Computed values

formula & space group & system & functional & remark & result & measured \\
\hline
Sr2LaTaO6 & No. 12 & - & r2SCAN meta-GGA & - & atomic volume 15.2 A^3/atom & - \\
BaSn2 & No. 191 & - & DFT (PBEsol) & doubtful & average Fermi velocity 5.877 10⁵ m/s & - \\
PdNiInSn & No. 99 & - & DFT (PBEsol) & - & atomic volume 17.3 A^3/atom & - \\
K4TlInCl6 & No. 12 & +1% biaxial strain in the (010) plane & HSE06 hybrid DFT & - & longest Cl bond length in the first coordination shell 3.251 angstrom; lattice strain Δd/d0 of the (010) planes -0.853 % & - \\
HgP2 & No. 194 & +1% biaxial strain in the (0001) plane & rev-vdW-DF2 & - & atomic volume 23.0 A^3/atom & - \\
C6H3I2NO3 & No. 2 & - & r2SCAN+D3(BJ) & doubtful & conduction-band effective mass 3.93 m_0 & - \\
Sr2PtCoSi2 & No. 115 & - & DFT (PBEsol) & - & C33 28.27 GPa; C44 25.14 GPa; ν (Hill average) 0.176; longitudinal acoustic velocity (polycrystalline average) 3.531 km s⁻¹; polycrystalline transverse sound velocity 2.214 km s⁻¹; θD from the mean sound velocity 256.7 K & - \\
arsenic monosulfide (AsS) & No. 194 & - & rev-vdW-DF2 & - & computed E_gap 0.00 eV & AsS (realgar, P21/c): band gap = 2.5 eV \\
IrRuZnGa & No. 216 & +1% biaxial strain in the (110) plane & DFT (PBEsol) & - & atomic volume 13.6 A^3/atom & - \\
Ba2LaTaO6 & No. 148 & -1% biaxial strain in the (11-20) plane & r2SCAN meta-GGA & doubtful: the cells may differ in a second way, such as a distortion that only some of them made, so their differences needn't come from the stated change & conduction-band effective mass 0.77 m_0 & - \\
molybdenum triselenide (MoSe3) & No. 63 & - & DFT-LDA & - & atomic volume 23.3 A^3/atom & - \\
Hf3Zr2TaN6 & No. 156 & - & WC & - & DOS within ~0.4 eV of EF 0.284 states/eV per atom & - \\
C6H4Br2O2S & Pc & -2% biaxial strain in the (001) plane & r2SCAN+D3(BJ) & - & atomic volume 13.1 A^3/atom & - \\
Rb2InBiBr6 & No. 146 & - & SCAN & - & E_f -1.37 eV atom⁻¹ & - \\
InSiTe3 & No. 162 & -0.5% biaxial strain in the (0001) plane & HSE06+D3 & - & atomic volume 31.2 A^3/atom & - \\
Ga3Al2AsNP3 & No. 20 & +1.5% biaxial strain in the (001) plane, other dimensions held & HSE06 hybrid DFT & - & computed E_gap 1.82 eV & - \\
PbSiO3 & Amm2 & - & HSE06 hybrid DFT & - & computed direct band gap 2.286 eV & - \\
H2VO3 & No. 15 & spins alternating (001) planes & r2SCAN+D3(BJ) & - & maximum local spin moment 1.019 μB; ΔE with respect to the FM-initialized state -2.91 meV per V atom & - \\
Ge4SiC & No. 156 & -2% biaxial strain in the (0001) plane & r2SCAN meta-GGA & - & a-axis lattice constant 3.648 angstrom; c 9.326 angstrom; ρ 5.108 g/cc; average distance from each atom to its closest neighbor 2.198 angstrom; shortest Ge nearest-neighbour distance 2.010 angstrom; longest Ge bond length in the first coordination shell 2.409 angstrom & - \\
PtAs2 & Pa-3 & - & HSEsol & - & computed direct band gap 1.397 eV & - \\
Hf3TaBi2As2 & P3m1 & - & r2SCAN meta-GGA & - & E_f -0.52 eV atom⁻¹ & - \\
ErLi2Au3 & No. 123 & - & SevenNet-l3i5 (machine-learned potential) & not the ground state & atomic volume 18.6 A^3/atom & - \\
disilver trioxide (Ag2O3) & No. 43 & +2% biaxial strain in the (100) plane, other dimensions held & OFR2 & - & computed direct band gap 0.591 eV & - \\
MnGa2SbO8 & No. 65 & - & PET-OMat-S (machine-learned potential) & - & atomic volume 10.8 A^3/atom & - \\
NbNi7 & Fm-3m & - & DFT (PBEsol) & - & longitudinal acoustic velocity (polycrystalline average) 6.128 km s⁻¹; polycrystalline transverse sound velocity 3.164 km s⁻¹; θD from the mean sound velocity 471.8 K & - \\
N & C2221 & at 0.5 GPa & HSE06+D3 & - & unit cell dimension b 6.062 angstrom; ρ 1.200 g/cc; average distance from each atom to its closest neighbor 1.102 angstrom; shortest N nearest-neighbour distance 1.102 angstrom; longest N bond length in the first coordination shell 1.102 angstrom & N2 (face-centred cubic, Pa-3) at ambient pressure: density = 1.026 g/cm³ (single crystal) \\
ordered Ba0.5Sr0.5PtGe3 & No. 38 & - & WC & doubtful & DOS within ~0.2 eV of EF 0.319 states/eV per atom & - \\
nitrogen dioxide (NO2) & No. 2 & at 1.5 GPa & DFT-LDA & - & computed E_gap 2.37 eV & - \\
Mg2CdZn2Se5 & I-4m2 & +2.4% uniaxial strain along [100] & HSE06 hybrid DFT & - & computed direct band gap 2.492 eV; strain energy 2.516 meV atom⁻¹; uniaxial stress (tension positive) 1.367 GPa & - \\
CdIn2SiO6 & R3 & +3% uniaxial strain along [0001] & r2SCAN meta-GGA & doubtful & hole effective mass (harmonic mean over directions) 2.375 m_0 & - \\
MgIn2GaSn2 & No. 72 & - & PET-OMat-S (machine-learned potential) & - & bulk modulus 38 GPa & - \\
NiCo6Pt & No. 187 & - & MACE-MPA-0 (machine-learned potential) & - & C44 81.01 GPa; ν (Hill average) 0.302; longitudinal acoustic velocity (polycrystalline average) 5.724 km s⁻¹; polycrystalline transverse sound velocity 3.050 km s⁻¹; θD from the mean sound velocity 448.1 K & - \\